## a single Ru adatom on Cu(111) with W in a quarter of its top layer
DFT-PBEsol results
remark: the same calculation in r2SCAN+rVV10 missed its lab check on metal adatoms; the added element's arrangement is assumed; one such structure, met by chance
adsorption energy vs. the gas-phase atom in the incorporated or restructured geometry: -7.393 eV

## V_O point defect at the 180° DW on (010) in o-HfO2 (Pca2_1), with the tetragonal pattern reversed and the polar layers in register, which is locally Pbca, at +1% biaxial strain across the polar axis, charge 0, defect at (0.25, 0.25, 0.25) of the non-polar parent's cell, 4-fold O site, one defect per 53 Å² of wall, wall moving with oxygen crossing the cation plane
PBEsol on r2SCAN+rVV10 geometries results
remark: not checked against measurements
activation energy for the domain wall to step through the defect (easier direction): 0.860 eV
migration barrier for the domain-wall step through the defect, harder direction: 0.871 eV
largest overall uphill energy for the domain wall to get past the defect, easier of the two directions: 0.860 eV
highest overall energy barrier for domain-wall motion past the defect in the harder direction: 0.871 eV
activation energy for motion of an equal area of pristine domain wall: 0.836 eV

## antipolar Pbca-HfO2 with 6.25% of the host cations replaced by lutetium and 6.25% by niobium, stress-free, Hf28Lu2Nb2O64 SQS supercell, one configuration
DFT-PBEsol results
remark: not checked against measurements
min(a_pc, b_pc, c_pc): 4.994 angstrom
b_pc (a_pc ≤ b_pc ≤ c_pc): 5.051 angstrom
longest pseudocubic lattice constant: 5.219 angstrom

## one Ar atom on free-standing graphene with a ten-atom hole (two fused rings) whose 8 rim atoms each carry one H
transition-state theory on rev-vdW-DF2 on r2SCAN+rVV10 geometries results
remark: not checked against measurements; rough, by a factor of ten or more; no tunnelling
log₁₀ of the per-pore translocation rate in s⁻¹ from gas at 25 °C and 1 bar: 2.6
log₁₀ of the per-pore translocation rate in s⁻¹ from gas at 400 °C and 1 bar: 4.8